Calculated properties

| crystal | symmetry | case | method | remark | result |
|---|---|---|---|---|---|
| ZrO2 | P42/nmc | Ca on Zr's site | hybrid DFT (HSE06) | a further charge may be stable | highest stable charge state 0.00 e; lowest stable net charge -2 e |
| sixfold-coordinated site on ScF$_3$(100) | - | reaction Sc(acac)* + 2 F* → Sc vacancy + ScF2(acac)(g) at a top Sc atom (originally bonded to 6 F), surface area of 1.62 nm² per cell | r2SCAN+rVV10 | not checked against measurements; includes a rearrangement of the surface; the vacancy's form may be peculiar to r2SCAN+rVV10 | energy to desorb the etch product 4.54 eV |
| the gas-phase dissociative ionization e⁻ + GaCl(OH) → Ga(OH) + Cl⁺ + 2 e⁻ | - | - | r2SCAN-D4//ωB97X-D3(BJ) | not checked against measurements | thermochemical threshold at 0 K 15.39 eV |
| the reaction CH3C(CH)CH* → CH3CCH* + CH* on Al/Ir-terminated IrAl(110) | - | - | RPBE//rev-vdW-DF2 | - | barrier height from the adsorbed reactant to the transition state 1.53 eV |